DFT results

Q: What does RPBE ΔSCF on r2SCAN+rVV10 geometries give for a C atom (bonded to 2 O and C, and to Si of the surface) of intact adsorbed EtCOOH on pristine NiSi(010) in the Pnma setting with b as the smallest lattice parameter (surface coverage 0.89 nm⁻²) (remark: not checked against measurements; the thin slab distorts; the surface is metastable, as it has a lower form; at best metastable, as a reacted form is lower; a bond of the surface opens)?
A: The ΔBE (C 1s, adsorbate-free surface WF added) vs. C bonded to 2 O and C in EtCOOH gas is -3.50 eV.

Task: estimate the r2SCAN+rVV10 result for the reaction HfI4 → HfI3* + I* on clean (0001) surface of cobalt (in-plane cell area 0.84 nm²).
Answer: Bader net atomic charge of the reacting Co at the saddle point 0.02 e, Bader net atomic charge of the reacting Hf at the saddle point 1.67 e and Bader net atomic charge of the reacting I at the saddle point -0.37 e

Q: What does rev-vdW-DF2 give for acac adsorbed on Al/Ni-terminated NiAl(110) (acac: acetylacetonate) (remark: this method missed its lab check)?
A: The formation energy referenced to gas-phase CH4, H2O and H2 is 4.01 eV.

Task: estimate the ωB97M-V/SMD//B3LYP-D4 result for the B-O bond-breaking step in the etching of borosilicate glass by aqueous F⁻ (cluster model BF2-OSi(OH)3) (with 3 extra explicit water molecules and 1 M etchant, via an associative route) (remark: this method missed its lab check).
Answer: E_el(reactant complex) − E_el(separated reactants) -56.3 kJ mol⁻¹, ΔE_elec of the first intermediate (adduct) vs. separated reactants -133.3 kJ mol⁻¹, relative electronic energy of TS2 (H transfer, separated reactants as zero) -57.6 kJ mol⁻¹, electronic energy of the addition intermediate Int2 relative to the separated-reactant asymptote -79.1 kJ mol⁻¹, electronic energy of the third transition state relative to the separated reactants (B-F forms and B-O breaks) -2.9 kJ/mol and electronic energy of the exit-channel complex relative to the separated-reactant asymptote -150.6 kJ mol⁻¹

Q: What does harmonic transition-state theory on rev-vdW-DF2 give for SiClF(ads) → SiF(ads) + Cl(ads) on Si-terminated tetragonal MoSi2(112) (remark: this method missed its lab check on barriers; the surface itself rearranges)?
A: The log10(k_rev/s⁻¹) at 300 °C, per site at unit coverages is 7.9.

Task: estimate the r2SCAN on r2SCAN+rVV10 geometries result for a Ru atom (in C7H9Ru; bonded to 5 C, and to 2 O of the surface) of the adsorbed product of the step O-H* + Ru(EtCp)(dmpd) → O-Ru(EtCp)* + Hdmpd (dmpd = 2,4-dimethylpentadienyl) on α-cristobalite SiO2(101) with 4.9 single silanols per nm² (coverage 0.61 per nm²) (remark: the product may have lower forms).
Answer: atoms-in-molecules (AIM) charge on Ru in the ground state 0.79 e, Q_Bader of Ru (final state, incl. core-hole charge) 0.66 e and Bader electrons gained by the adsorbate upon core-hole creation (overestimates the charge transfer) 0.24

Q: What does r2SCAN give for F_i in a-In-Zn-O (In:Zn = 1:2) (site of a threefold-coordinated fluoride anion at charge -1, F–Zn distances of 2.00, 2.35 and 2.36 Å, Fermi energy at the conduction band edge, with respect to ½F2) (remark: a learned potential made the glass; not checked against measurements; one site in one model)?
A: The defect formation energy E^f[X^q] for q = -1 is -3.20 eV.

Q: What does r2SCAN give for interstitial Cl in amorphous In-Ga-Zn oxide (In:Ga:Zn = 2:2:1) (at a site where it rests at charge -1 as a chloride ion, with Cl bonded to In at 2.59 Å, In at 2.74 Å, Fermi level at the conduction band minimum, against ½Cl2) (remark: a learned potential made the glass; not checked against measurements; one site in one model)?
A: The defect formation energy E^f[X^q] for q = -1 is -1.49 eV.

Q: What does B2GP-PLYP-D3(BJ)//ωB97X-D3(BJ) give for the gas-phase dissociative ionization e⁻ + InMe(Me-amd) → InMe⁺ + Me-amd + 2 e⁻ (Me-amd: N,N'-dimethylacetamidinato) (remark: not checked against measurements)?
A: The E_th (thermochemical, 0 K) is 9.37 eV.

Task: estimate the PBEsol result for Cu-for-Si substitution at the (211) twin boundary in C11b WSi2 (one solute per 0.85 nm² of boundary area) (remark: not checked against measurements).
Answer: solute-induced change in the work of separation per solute atom in the Rice-Wang model, lowest-energy site on either fracture surface (negative = embrittling) 0.44 eV

Task: estimate the HSE06-D3(BJ)//r2SCAN+rVV10 result for the reaction MoO2Cl2 → MoO2Cl* + Cl* at a full inhibitor layer of trimethoxy(propyl)silane (bound by Si(nPr)(OMe)3 + H* → SiC5H13O2* + CH4O; 2.5 per nm²), less one molecule per cell, on amorphous HfO2 surface with an OH density of 6.7 nm⁻² (in-plane cell area 1.19 nm²) (remark: not checked against measurements; one patch of a glass that a learned potential made).
Answer: ΔE_rxn (separated reactants → adsorbed products) -1.64 eV

Task: estimate the PBE0-D3(BJ) result for the gas-phase reaction InMe2(NHiPr) → InHMe2 + HN=CMe2 (remark: not checked against measurements).
Answer: ΔH‡_298K for a single step 115.1 kJ mol⁻¹ and activation entropy ΔS‡ at T = 298 K and p = 1 bar for a single step -14 J/(mol K)